Computed values

Compound; Case; Theory; Conduction-band effective mass [m_e]
m-hafnium oxide; +3% uniaxial strain along [010]; vdW-DF-cx; 1.14